rhombohedral Ti2BiScO6 [R3]
functional: r2SCAN+rVV10
density of states within about 0.2 eV of the Fermi level: 0.281 states/eV per atom
spin polarisation near the Fermi level: 97.76 %
largest spin moment on one atom: 0.667 μB